Simulation summary

With PBEsol, we obtain for V6TcSi in Pm-3 a clean-limit coherence length of 213 nm, a λ$_{ep}$⟨(ħω)²⟩ of 353 meV², a superconducting gap anisotropy on the Fermi surface of 52 %, a clean-limit London penetration depth of 71 nm and a logarithmic average phonon frequency ω$_{log}$ of 25.4 meV.

With PBEsol, we obtain for Lu2Rh3Ge in R-3m a clean-limit coherence length of 317 nm, a λ$_{ep}$⟨(ħω)²⟩ of 122 meV², a superconducting gap anisotropy on the Fermi surface of 57 %, a clean-limit London penetration depth of 55 nm and a logarithmic average phonon frequency ω$_{log}$ of 12.5 meV.

Calculations on AgCdSb in F-43m, #216 with PBEsol yield a clean-limit coherence length of 710 nm, a λ$_{ep}$⟨(ħω)²⟩ of 41 meV², a superconducting gap anisotropy on the Fermi surface of 42 %, a clean-limit London penetration depth of 47 nm and a logarithmic average phonon frequency ω$_{log}$ of 5.1 meV.

Calculations on ReTc$_{3}$ in P-6m2, #187 with PBEsol yield a clean-limit coherence length of 53 nm, a λ$_{ep}$⟨(ħω)²⟩ of 310 meV², a superconducting gap anisotropy on the Fermi surface of 47 %, a clean-limit London penetration depth of 36 nm and a logarithmic average phonon frequency ω$_{log}$ of 17.8 meV.

Calculations on TaMoN in P4/nmm, #129 with PBEsol yield a clean-limit coherence length of 2667 nm, a λ$_{ep}$⟨(ħω)²⟩ of 369 meV², a superconducting gap anisotropy on the Fermi surface of 256 %, a clean-limit London penetration depth of 41 nm and a logarithmic average phonon frequency ω$_{log}$ of 21.9 meV.

Calculations on BaIrIn$_{2}$ in Cmcm, #63 with PBEsol yield a clean-limit coherence length of 3043 nm, a λ$_{ep}$⟨(ħω)²⟩ of 45 meV², a clean-limit London penetration depth of 66 nm and a logarithmic average phonon frequency ω$_{log}$ of 8.5 meV.

Calculations on CuAl2-type Ta$_{2}$Ni with PBEsol yield a clean-limit coherence length of 108 nm, a λ$_{ep}$⟨(ħω)²⟩ of 178 meV², a superconducting gap anisotropy on the Fermi surface of 47 %, a clean-limit London penetration depth of 63 nm and a logarithmic average phonon frequency ω$_{log}$ of 14.2 meV.

With r2SCAN, we obtain for LaAl$_{2}$Ge$_{2}$ in P-3m1, #164 a clean-limit coherence length of 4244 nm, a λ$_{L}$ (clean limit, r2SCAN) of 53 nm, a λ⟨ω²⟩ (r2SCAN) of 154 meV² and a r2SCAN logarithmically averaged phonon energy ħω_log of 15.0 meV.